Computed values

SrY2O4 in Pnma, temperature: 600, mass of: Sr, mass: 137.3 by Boltzmann equation in r2SCAN, with Sr's mass set to 137.3 → share of the lattice thermal conductivity that is tunnelling between modes at 600 K by the Boltzmann equation in r2SCAN, with one element's mass changed 25.63 %, share of the heat-carrying phonons' scattering that is by four-phonon collisions at 600 K by the Boltzmann equation in r2SCAN, with one element's mass changed 16.4 %, free path beyond which half of the heat is carried at 600 K by the Boltzmann equation in r2SCAN, with one element's mass changed 6.4 nm, lattice thermal conductivity along a at 600 K by the Boltzmann equation in r2SCAN, with one element's mass changed 1.63 W/(m K), lattice thermal conductivity along b at 600 K by the Boltzmann equation in r2SCAN, with one element's mass changed 3.35 W/(m K), lattice thermal conductivity along c at 600 K by the Boltzmann equation in r2SCAN, with one element's mass changed 1.44 W/(m K)
orthorhombic MgZr2O5 (magnesium zirconium oxide) in Cmcm, temperature: 600, mass of: Mg, mass: 137.3 by Boltzmann equation in r2SCAN, with Mg's mass set to 137.3 → share of the lattice thermal conductivity that is tunnelling between modes at 600 K by the Boltzmann equation in r2SCAN, with one element's mass changed 18.50 %, share of the heat-carrying phonons' scattering that is by four-phonon collisions at 600 K by the Boltzmann equation in r2SCAN, with one element's mass changed 14.8 %, free path beyond which half of the heat is carried at 600 K by the Boltzmann equation in r2SCAN, with one element's mass changed 24.3 nm, lattice thermal conductivity along a at 600 K by the Boltzmann equation in r2SCAN, with one element's mass changed 3.90 W/(m K), lattice thermal conductivity along b at 600 K by the Boltzmann equation in r2SCAN, with one element's mass changed 3.15 W/(m K), lattice thermal conductivity along c at 600 K by the Boltzmann equation in r2SCAN, with one element's mass changed 3.29 W/(m K)
orthorhombic Mg3V2O8 (magnesium vanadium oxide) in Cmce, temperature: 600, mass of: Mg, mass: 137.0 by Boltzmann equation in r2SCAN, with Mg's mass set to 137 → share of the lattice thermal conductivity that is tunnelling between modes at 600 K by the Boltzmann equation in r2SCAN, with one element's mass changed 15.14 %, share of the heat-carrying phonons' scattering that is by four-phonon collisions at 600 K by the Boltzmann equation in r2SCAN, with one element's mass changed 10.7 %, free path beyond which half of the heat is carried at 600 K by the Boltzmann equation in r2SCAN, with one element's mass changed 36.8 nm, lattice thermal conductivity along a at 600 K by the Boltzmann equation in r2SCAN, with one element's mass changed 3.03 W/(m K), lattice thermal conductivity along b at 600 K by the Boltzmann equation in r2SCAN, with one element's mass changed 2.75 W/(m K), lattice thermal conductivity along c at 600 K by the Boltzmann equation in r2SCAN, with one element's mass changed 3.18 W/(m K)